1. HfZrWC2 (space group R3m): PBEsol lowest optical phonon at the zone centre (negative if imaginary) 92.13 cm⁻¹
2. Ti2PdZn (space group I4/mmm): PBEsol lowest optical phonon at the zone centre (negative if imaginary) 133.1 cm⁻¹, resistivity from phonons at 300 K (in the basal plane) 21.92 μΩ cm, resistivity from phonons at 300 K (along c) 27.73 μΩ cm, electron-phonon coupling constant λ 0.655, electrons' mean free path at 300 K 3.065 nm
3. Al6Si5 (space group R-3c): PBEsol volume 19.0 Å³/atom
4. YHBrI (space group P6_3mc), at 3 GPa: HSE06+D3 volume 22.2 Å³/atom
5. KGaGeS4 (space group I-4): MACE-MPA-0 (machine-learned potential) elastic constant C44 12.91 GPa, Poisson's ratio (Hill average) 0.252, longitudinal speed of sound in a polycrystal 3.858 km/s, transverse speed of sound in a polycrystal 2.221 km/s, elastic Debye temperature 245.5 K
6. SrPtP (space group P-6m2): PBEsol calculated band gap 0.00 eV
7. Sc6Bi2PS3 (space group C2/m): PET-OMAD-S (machine-learned potential) bulk modulus 86 GPa
8. ordered HgSe0.8Te0.2 (space group R3m): r2SCAN lattice constant a 4.429 Å, lattice constant c 54.23 Å, density 7.821 g/cm³, mean distance to the nearest neighbour 2.689 Å
9. RbIF2 (space group C2/m): PBEsol density 3.634 g/cm³, mean distance to the nearest neighbour 2.294 Å, mean distance from I to its 2 nearest neighbours 2.111 Å
10. AcCuOTe (space group P4/nmm), +1% biaxial strain in the (001) plane: r2SCAN static dielectric constant 17.7
11. Ca2GaSn (space group Amm2): PBEsol electron-phonon coupling constant λ 0.212, electrons' mean free path at 300 K 9.483 nm
12. HgSbP (space group Cm), -1.6% uniaxial strain along [010]: r²SCAN+D3(BJ) longest distance from Hg to its first shell of neighbours 3.770 Å, mean transverse strain 0.757 %